| formula | space group | case | method | remark | result |
|---|---|---|---|---|---|
| amorphous InGaZnO4 of low density (5.24 g/cm³) | - | O atom (bonded to 2 In and 1 Ga; to 1 In, 1 Ga and 1 Zn without the defect; 3.19 Å from the defect) at an O vacancy (charge +2; the missing O was bonded to 2 In and 2 Zn; nearest metals In at 2.0 Å, Zn at 2.2 Å, Zn at 2.3 Å, Ga at 3.4 Å and Ga at 3.8 Å) | r²SCAN | not checked against measurements; a learned potential made the glass; includes a lasting rearrangement of the glass; without the cell's charged background, about 0.2 eV higher per unit of positive charge; with the core hole its sign may differ | initial-state O 1s binding-energy shift (relative to its element's mean in the defect-free film) 0.01 eV; initial-state O 1s binding-energy shift (relative to the same atom without the defect) 0.42 eV |
| α-quartz SiO2 | P3221 | Au on Si's site, charge 0, spin 1/2, about C1 symmetry, nucleus: O with 1 Si at 1.61 Å and 1 Au at 1.92 Å, part of the defect, 2.64 Å from the atom with the most spin | r2SCAN on HSE06 geometries | in a test radical the isotropic part was over 25% off the all-electron value | isotropic ¹⁷O hyperfine coupling a -2.10 MHz; axial ¹⁷O hyperfine coupling b (A∥ = a + 2b) -2.49 MHz |